Calculations on the (100) surface of β-Ga2O3 (space group C2/m) (17.7 Å film) with LDA yield a surface energy of 0.75 J/m^2.
With optB88-vdW, we obtain for the (010) Ge1 N4 Si2 surface (space group P21/m) (5.9-Å-thick slab) an ionization potential of 6.29 eV.
Calculations on Al substituting for Ge (site 3 of 11) in Ge11Si (space group P1) (1 in 22) with PBEsol (remark: doubtful) yield a substitution energy of 0.36 eV.
Calculations on the (111) cubic SrF2 surface (10.0-Å-thick slab) with PBEsol yield an electron affinity of 1.28 eV.
Experimentally, Mg0.5Zn0.5O (alloy) has a band gap of 4.5 eV (film, metastable solid solution). Calculations on ordered Mg0.5Zn0.5O (space group R-3m) ((0001) biaxial strain ε = -3% (a {111} plane of the underlying cubic structure)) with PBEsol+D3(BJ) yield a theoretical width of the largest electronic gap close to EF of 2.793 eV and a theoretical highest occupied to lowest unoccupied eigenvalue gap of 2.793 eV.
With r2SCAN, we obtain for C2 N2 Nb3 Ti1 (space group P-6m2) a compression modulus of 305 GPa.
Experiment gives Se (P3121) a band gap of 1.89 eV (300 K). Calculations on trigonal Se (space group P3121) with rev-vdW-DF2 yield a theoretical width of the largest electronic gap close to EF of 0.856 eV and a theoretical highest occupied to lowest unoccupied eigenvalue gap of 0.856 eV.
With HSE06@PBE, we obtain for ordered Hf0.5Zr0.5SiO4 (space group I-4m2) a theoretical width of the largest electronic gap close to EF of 6.951 eV and a theoretical highest occupied to lowest unoccupied eigenvalue gap of 6.951 eV.